DFT results

clean Si(001)-2×1, strained by −3.0% in its plane, reaction Ge (adatom) + Si (top layer) → Ge (top layer) + Si (adatom) (an adatom's exchange into the top layer), 2.22 nm² cell | transition-state theory on r2SCAN+rVV10 (remark: not checked against measurements; a spin crossing wasn't calculated; a structure isn't fully relaxed; its electronic state is in doubt) | log10 of the rate coefficient for crossing the barrier, in s⁻¹, at 400 °C: 3.5 | log10 of the rate coefficient for crossing the barrier, in s⁻¹, at 600 °C: 5.7 | log10 of the rate coefficient for crossing the barrier, in s⁻¹, at 800 °C: 7.1 | log10 of the rate coefficient for crossing the barrier, in s⁻¹, at 1000 °C: 8.1
otherwise H-covered Si(001)-(2×1) with SB steps (nonrebonded), reaction GeH3* + H* → GeH2* + H2(g) (elimination from an adsorbed fragment; the group's H leaves with the other site's H) at two neighbouring atoms of a step's edge (Si-GeH3 and Si-H), surface supercell of 4.73 nm² | transition-state theory on r2SCAN+rVV10 (remark: not checked against measurements) | log10 of the rate coefficient for crossing the barrier, in s⁻¹, at 400 °C: -2.0 | log10 of the rate coefficient for crossing the barrier, in s⁻¹, at 600 °C: 1.9 | log10 of the rate coefficient for crossing the barrier, in s⁻¹, at 800 °C: 4.4 | log10 of the rate coefficient for crossing the barrier, in s⁻¹, at 1000 °C: 6.1
silanol-terminated SiO2(101) in the α-cristobalite structure, α_OH = 4.9 OH/nm² (single silanols only), reaction O-GaEt2* → O-GaHEt* + CH2=CH2 (β-hydride elimination; following O-H* + GaEt3 → O-GaEt2* + C2H6; the grafted Ga is bonded to one O and one OH of the surface), surface supercell of 1.63 nm² | transition-state theory on ωB97M-V//r2SCAN+rVV10 with a CCSD(T) cluster correction (remark: not checked against measurements) | log10 of the rate coefficient for crossing the barrier, in s⁻¹, at 100 °C: -14.9 | log10 of the rate coefficient for crossing the barrier, in s⁻¹, at 200 °C: -9.0 | log10 of the rate coefficient for crossing the barrier, in s⁻¹, at 300 °C: -5.1 | log10 of the rate coefficient for crossing the barrier, in s⁻¹, at 400 °C: -2.3